First-principles data

am-Al2O3 with a surface OH concentration of 7.2 per nm², surface Al atom (bonded to 5 O, and to O of the adsorbate; 3.4 Å below the adsorbate-free surface's top heavy atom) beside intact adsorbed H2O, coverage 0.90 per nm² by PBEsol ΔSCF on r²SCAN+rVV10 geometries (remark: one small patch, and a learned potential made the glass; the surface is metastable, as it has a lower form; its calibration, in a metal, may not carry over) -> Al 2p3/2 XPS peak position on a binding-energy scale zeroed at the adsorbate-free surface's vacuum level and calibrated with one measured line 79.00 eV